DFT results

| Compound | Space group | Functional | Remark | Maximum zone-center phonon frequency (no LO-TO splitting) [cm^-1] |
|---|---|---|---|---|
| Ba2BiTaO6 | Amm2, No. 38 | MACE-MPA-0 (machine-learned potential) | without LO-TO splitting | 748 |